| crystal | symmetry | case | theory | result |
|---|---|---|---|---|
| Ru3RhPt intermetallic | No. 156 | - | optB88-vdW | density of states within about 0.4 eV of the Fermi level 1.086 states/eV per atom |
| CaLa2Cu3 | P4/mmm | Ce substituting for La, 1 in 8 | rMS-RPBEl | density of states within about 0.4 eV of the Fermi level 1.053 states/eV per atom |
| Y3Ru2Al9 | Immm | neutral Al vacancy (10-fold site), 42-atom cell | hybrid DFT (HSE06) | density of states within about 0.4 eV of the Fermi level 0.367 states/eV per atom |
| Pd5Au3 intermetallic | No. 65 | - | DFT (r2SCAN) | density of states within about 0.4 eV of the Fermi level 1.094 states/eV per atom; shear modulus (Hill average) 41.83 GPa; Young's modulus (Hill average) 116.2 GPa; Poisson's ratio (Hill average) 0.388; longitudinal speed of sound in a polycrystal 3.948 km/s; transverse speed of sound in a polycrystal 1.687 km/s |
| LaRuSn3 intermetallic | No. 107 | - | r²SCAN+rVV10 | density of states within about 0.4 eV of the Fermi level 0.412 states/eV per atom |
| Mg2Ta2Ir3 intermetallic | No. 166 | Ag at the Ir position (11-fold site), site fraction 1/12 | r²SCAN+SOC | density of states within about 0.4 eV of the Fermi level 0.358 states/eV per atom |
| scandium tin arsenide Sc2SnAs | No. 166 | - | hybrid DFT (HSE06) | density of states within about 0.4 eV of the Fermi level 0.291 states/eV per atom |
| tantalum niobium nitride Ta2NbN3 | No. 194 | neutral interstitial B, 48-atom host supercell | DFT (r2SCAN) | density of states within about 0.4 eV of the Fermi level 0.292 states/eV per atom |
| 1T-tantalum disulfide | No. 164 | - | DFT (LDA) | density of states within about 0.4 eV of the Fermi level 0.475 states/eV per atom |
| Ta2NbW3 intermetallic | No. 12 | Hf at the Ta position (site 2 of 3), site fraction 1/12 | DFT-PBEsol | density of states within about 0.4 eV of the Fermi level 0.751 states/eV per atom |
| Sn3GeCSi7 | No. 8 | - | MS-PBEl | density of states within about 0.4 eV of the Fermi level 0.106 states/eV per atom |
| TaMo3Se7Te | No. 156 | neutral Te-on-Mo antisite (site 2 of 3), 36-atom host supercell | DFT (LDA) | density of states within about 0.4 eV of the Fermi level 0.331 states/eV per atom |